DFT results

[r2SCAN meta-GGA] Ti23Zn12SiO60 (Cm), spin polarization neglected: enthalpy of formation = -2.78 eV per atom
[r2SCAN meta-GGA] AlLaBaO4 (P212121): enthalpy of formation = -3.41 eV per atom
[r2SCAN+rVV10] Cd2Hg5 (C2/m): enthalpy of formation = 0.00 eV per atom
[r2SCAN meta-GGA] AlY8B32 (Imm2), spin polarization neglected: enthalpy of formation = -0.54 eV per atom
[r2SCAN+rVV10] AlCu5Pd4 (R-3m): enthalpy of formation = -0.31 eV per atom
[r2SCAN0] ScSr11Ba24O36 (Pmm2): enthalpy of formation = -2.80 eV per atom
[r2SCAN+rVV10] AgCsCO3 (Ibca): enthalpy of formation = -1.43 eV per atom
[r2SCAN+rVV10] HgAg2GeSe3S (Pmn21): enthalpy of formation = -0.24 eV per atom
[r2SCAN meta-GGA] ZnGaAlO4 (Imma): enthalpy of formation = -2.45 eV per atom
[DFT-LDA] Al6Tc (Cmcm): enthalpy of formation = -0.27 eV per atom
[GGA-PBEsol] Ni2MgYSi2 (P-3m1): enthalpy of formation = -0.69 eV per atom
[r2SCAN+U] VPtO4 (Cmmm): enthalpy of formation = -1.62 eV per atom
[r2SCAN+rVV10] Zn2GeTe4 (I-4): enthalpy of formation = -0.31 eV per atom
[r2SCAN meta-GGA] NaPO3 (P-1): enthalpy of formation = -2.41 eV per atom; vs experiment: NaPO3 (phase not stated): formation enthalpy = -2.503 eV/atom (298 K)
[r2SCAN+rVV10] Sn2Ge4Te7 (R-3m): enthalpy of formation = -0.11 eV per atom
[r2SCAN+rVV10] Sc4KTe6 (Cmcm): enthalpy of formation = -1.39 eV per atom
[HSE06+D3] BiSiTe3 (R-3): enthalpy of formation = -0.20 eV per atom
[r2SCAN+rVV10] NdSBr (P21/c): enthalpy of formation = -2.33 eV per atom
[r2SCAN+rVV10] CaGeP2O8 (C2/c): enthalpy of formation = -2.58 eV per atom
[r2SCAN+rVV10] Zn2AgF5 (Cmcm): enthalpy of formation = -2.22 eV per atom
[r2SCAN+rVV10] In2Ba5Sb6 (Pbam): enthalpy of formation = -1.05 eV per atom
[r2SCAN meta-GGA] BaRhIn6 (P4/mmm): enthalpy of formation = -0.46 eV per atom
[r2SCAN+rVV10] Au4Ag3 (Immm): enthalpy of formation = -0.07 eV per atom
[r2SCAN meta-GGA] CoFe6Ge (R3m): enthalpy of formation = -0.08 eV per atom
[r2SCAN meta-GGA] Co2Ti3 (P4/mmm), spin polarization neglected: enthalpy of formation = -0.20 eV per atom
[r2SCAN meta-GGA] Ir4Fe5 (R-3m): enthalpy of formation = -0.07 eV per atom
[r2SCAN meta-GGA] BiCdSb (P1): enthalpy of formation = 0.05 eV per atom
[HSE06 hybrid DFT] Sr6ZrO8 (Fm-3m): enthalpy of formation = -2.97 eV per atom
[r2SCANh] Cd7CrSi8As4P12 (P1): enthalpy of formation = -0.27 eV per atom
[r2SCAN+rVV10] SnC2O6 (Pa-3): enthalpy of formation = -1.54 eV per atom
[r2SCAN meta-GGA] MgPd2 (Pnma): enthalpy of formation = -0.59 eV per atom
[r2SCAN meta-GGA] cubic SnSrO3 (Pm-3m): enthalpy of formation = -2.45 eV per atom